## amorphous InGaZnO4 of low density (5.24 g/cm³), O atom (of a hydroxyl; neighbours Ga at 1.93 Å (which has 4 O), In at 2.36 Å (6 O), Zn at 2.44 Å (5 O); H at 0.967 Å; 0.97 Å from the defect) at interstitial H (charge +1; as a hydroxyl; nearest metals Ga at 2.5 Å, Zn at 2.7 Å, In at 2.9 Å, Ga at 3.0 Å and In at 3.0 Å), 1 eV broadening, energy scale calibrated to ZnO's measured peak
r2SCAN with a full core hole results
remark: such values missed their lab check; a learned potential made the glass
O K-edge onset energy (σ = 0.25 Mb): 533.24 eV
centroid energy of the O K-edge absorption spectrum between 528 and 548 eV: 539.13 eV
O K-edge XANES peak energy (peak 1 of 3): 534.6 eV
photon energy of O K-edge absorption peak 2 of 3: 539.3 eV
hν at O K-edge XAS peak 3 of 3: 545.4 eV

## amorphous Ga-Zn oxide (Ga:Zn = 1:5), O atom (neighbours Zn at 1.92 Å (which has 4 O), Zn at 1.96 Å (4 O), Zn at 1.96 Å (4 O), Zn at 2.00 Å (4 O)), defect-free, quenched sample 7, 1 eV broadening, energy scale calibrated to ZnO's measured peak
r2SCAN with half a core hole results
remark: such values missed their lab check; a learned potential made the glass
O K-edge onset energy (σ = 0.25 Mb): 531.86 eV
centroid energy of the O K-edge absorption spectrum between 528 and 548 eV: 539.10 eV
O K-edge XANES peak energy (peak 1 of 4): 535.0 eV
photon energy of O K-edge absorption peak 2 of 4: 537.9 eV
hν at O K-edge XAS peak 3 of 4: 542.2 eV
photon energy of the 4th of 4 absorption maxima at the oxygen K edge: 544.5 eV

## amorphous multicomponent oxide with In, Ga and Zn cations in a mole ratio of 10:1:1, hydroxyl's O at interstitial H (charge +1)
r2SCAN with half a core hole results
remark: such values missed their lab check; a learned potential made the glass; some sites aren't minima in HSE06; some sites include a lasting rearrangement of the glass
O K-edge XAS onset energy averaged over 28 sites (at a cross section of 0.25 Mb, broadened by 1 eV, aligned to the experimental ZnO peak): 533.32 eV
28-site minimum of the O K-shell photoabsorption threshold Eth (0.25 Mb crossing, 1 eV smearing, calibrated to the experimental ZnO peak position): 532.43 eV
maximum O K-edge absorption onset over 28 sites (cross-section threshold 0.25 Mb, 1 eV broadening, calibrated to the measured ZnO peak): 533.96 eV
1σ dispersion in the onset position of the oxygen K absorption edge over 28 sites: 0.38 eV
mean O K-edge NEXAFS onset of the 6 sites having 2 In as bonded neighbours (threshold of 0.25 Mb, spectra broadened by 1 eV and calibrated to the experimental peak of ZnO): 533.18 eV
O K-edge absorption onset averaged over the 7 sites bonded to 2 In and 1 Zn (0.25 Mb threshold, 1 eV broadening, calibrated to the measured ZnO peak): 533.46 eV

## amorphous In-Ga-O with In:Ga = 2:1, O atom (neighbours In at 2.07 Å (which has 5 O), In at 2.07 Å (5 O), In at 2.09 Å (6 O)), non-defective cell, melt-quench realization 6, spectrum broadened by 1 eV, photon energies calibrated using the experimental ZnO peak
r2SCAN with a full core hole results
remark: such values missed their lab check; a learned potential made the glass
O K-edge onset energy (σ = 0.25 Mb): 531.49 eV
centroid energy of the O K-edge absorption spectrum between 528 and 548 eV: 538.46 eV
O K-edge XANES peak energy (peak 1 of 4): 533.2 eV
photon energy of O K-edge absorption peak 2 of 4: 538.4 eV
hν at O K-edge XAS peak 3 of 4: 543.8 eV
photon energy of the 4th of 4 absorption maxima at the oxygen K edge: 546.8 eV

## amorphous Ga-Zn-O with Ga:Zn = 5:1, O atom (of a hydroxyl; neighbours Ga at 1.89 Å (which has 4 O), Ga at 1.89 Å (4 O); H at 0.973 Å; 0.97 Å from the defect) at interstitial H (charge +1; as a hydroxyl; nearest metals Ga at 2.4 Å, Ga at 2.4 Å, Ga at 2.8 Å, Ga at 3.0 Å and Ga at 3.1 Å), broadening width 1 eV, energies corrected to reproduce the experimental peak in ZnO
r2SCAN with a full core hole results
remark: such values missed their lab check; a learned potential made the glass
O K-edge onset energy (σ = 0.25 Mb): 534.91 eV
centroid energy of the O K-edge absorption spectrum between 528 and 548 eV: 539.57 eV
position of the only O K-edge absorption peak: 537.2 eV

## amorphous In-Ga-O with In:Ga = 1:2, O atom (neighbours Ga at 1.82 Å (which has 4 O), Ga at 1.88 Å (4 O), In at 2.12 Å (5 O)), non-defective cell, melt-quench realization 1, spectrum broadened by 1 eV, photon energies calibrated using the experimental ZnO peak
LAK with a full core hole on r2SCAN geometries results
remark: such values missed their lab check; a learned potential made the glass
O K-edge onset energy (σ = 0.25 Mb): 532.75 eV
centroid energy of the O K-edge absorption spectrum between 528 and 548 eV: 538.76 eV
O K-edge XANES peak energy (peak 1 of 3): 534.1 eV
photon energy of O K-edge absorption peak 2 of 3: 536.3 eV
hν at O K-edge XAS peak 3 of 3: 537.7 eV

## amorphous Ga-Zn-O with Ga:Zn = 1:1, mean spectrum of 8 random O atoms, non-defective cell, melt-quench realization 3, spectrum broadened by 1 eV, photon energies calibrated using the experimental ZnO peak
LAK with a full core hole on r2SCAN geometries results
remark: such values missed their lab check; a learned potential made the glass
O K-edge onset energy (σ = 0.25 Mb): 532.43 eV
centroid energy of the O K-edge absorption spectrum between 528 and 548 eV: 538.68 eV
position of the only O K-edge absorption peak: 537.6 eV

## amorphous multicomponent oxide with In, Ga and Zn cations in a mole ratio of 3:2:1, O atom (neighbours Ga at 1.85 Å (which has 4 O), Zn at 1.89 Å (4 O), In at 2.17 Å (6 O)), non-defective cell, melt-quench realization 6, spectrum broadened by 1 eV, photon energies calibrated using the experimental ZnO peak
LAK with a full core hole on r2SCAN geometries results
remark: such values missed their lab check; a learned potential made the glass
O K-edge onset energy (σ = 0.25 Mb): 531.97 eV
centroid energy of the O K-edge absorption spectrum between 528 and 548 eV: 538.50 eV
O K-edge XANES peak energy (peak 1 of 2): 535.3 eV
photon energy of O K-edge absorption peak 2 of 2: 542.1 eV

## amorphous In-Ga-Zn oxide (In:Ga:Zn = 3:1:1), O atom (neighbours In at 2.06 Å (which has 5 O), In at 2.12 Å (6 O), In at 2.17 Å (7 O)), defect-free, quenched sample 7, 1 eV broadening, energy scale calibrated to ZnO's measured peak
r2SCAN with a full core hole results
remark: such values missed their lab check; a learned potential made the glass
O K-edge onset energy (σ = 0.25 Mb): 531.44 eV
centroid energy of the O K-edge absorption spectrum between 528 and 548 eV: 538.36 eV
O K-edge XANES peak energy (peak 1 of 2): 533.1 eV
photon energy of O K-edge absorption peak 2 of 2: 537.2 eV